Calculated properties

## SnPbSeTe [P4/mmm], -3% biaxial strain in the (001) plane
PBEsol results
energy difference ΔE with respect to the unstrained lattice: 27.11 meV atom⁻¹
mean biaxial stress (tension positive): -5.109 GPa

## SnPbSSe [Pmm2], -2.25% biaxial strain in the (001) plane, other dimensions held
PBE results
energy difference ΔE with respect to the unstrained lattice: 11.00 meV atom⁻¹
mean biaxial stress (tension positive): -2.768 GPa

## BaTiO3 [Amm2], +1.5% uniaxial strain along [001], other dimensions held
LDA results
energy difference ΔE with respect to the unstrained lattice: 2.244 meV atom⁻¹
uniaxial normal stress (compression negative): 3.755 GPa

## CdZn₂Mg₃S₃Se₃ [P31m], -2.4% uniaxial strain along [0001]
PET-OMAD-S (machine-learned potential) results
energy difference ΔE with respect to the unstrained lattice: 2.788 meV atom⁻¹
uniaxial normal stress (compression negative): -1.506 GPa

## SbVC2, sheet, -1.2% biaxial strain in its plane
PBE results
energy difference ΔE with respect to the unstrained lattice: 5.129 meV atom⁻¹
avg. in-plane σ2D (tension > 0): -2.771 N/m

## SnRuSr₂O₆ [C2/m], +1% uniaxial strain along [100], other dimensions held
SevenNet-l3i5 (machine-learned potential) results
energy difference ΔE with respect to the unstrained lattice: 0.954 meV atom⁻¹
uniaxial normal stress (compression negative): 2.293 GPa

## MoS₂, 2D slab, +1.6% uniaxial strain in its plane, at right angles to a shortest lattice vector
PBEsol results
energy difference ΔE with respect to the unstrained lattice: 2.871 meV atom⁻¹
2D uniaxial stress σ (positive in tension): 2.057 N/m

## scheelite-type MoCaO₄, -0.5% biaxial strain in the (001) plane
r²SCAN results
energy difference ΔE with respect to the unstrained lattice: 0.371 meV atom⁻¹
mean biaxial stress (tension positive): -0.924 GPa

## NaAlSi [P4/nmm], +1.5% biaxial strain in the (001) plane
PET-OMat-S (machine-learned potential) results
energy difference ΔE with respect to the unstrained lattice: 2.627 meV atom⁻¹
mean biaxial stress (tension positive): 1.304 GPa

## Ti₂BaO₅ [C2/m], -3% biaxial strain in the (001) plane
PBE results
energy difference ΔE with respect to the unstrained lattice: 16.77 meV atom⁻¹
mean biaxial stress (tension positive): -6.653 GPa

## beta-BiI, -0.5% biaxial strain in the (100) plane
rev-vdW-DF2 results
energy difference ΔE with respect to the unstrained lattice: 0.225 meV atom⁻¹
mean biaxial stress (tension positive): -0.162 GPa

## BiScO₃ [Cc], -1.2% biaxial strain in the (100) plane
PBEsol results
energy difference ΔE with respect to the unstrained lattice: 2.687 meV atom⁻¹
mean biaxial stress (tension positive): -2.382 GPa

## Al3AsSb2 [P3m1], +3% biaxial strain in the (11-20) plane, other dimensions held
r²SCAN results
remark: doubtful: it includes the strain energy of another functional's geometry
energy difference ΔE with respect to the unstrained lattice: 36.44 meV atom⁻¹

## TaW2Mo3 [Pm], +1.5% uniaxial strain along [100], other dimensions held
EAM (force field) results
energy difference ΔE with respect to the unstrained lattice: 4.704 meV atom⁻¹
uniaxial normal stress (compression negative): 6.130 GPa

## GaIn₃SbAs₃ [Pmm2], +2% biaxial strain in the (001) plane
TPSS results
energy difference ΔE with respect to the unstrained lattice: 4.753 meV atom⁻¹
mean biaxial stress (tension positive): 1.305 GPa

## NbTaAsP [Cm], -0.75% biaxial strain in the (010) plane
SevenNet-l3i5 (machine-learned potential) results
energy difference ΔE with respect to the unstrained lattice: 1.511 meV atom⁻¹
mean biaxial stress (tension positive): -1.911 GPa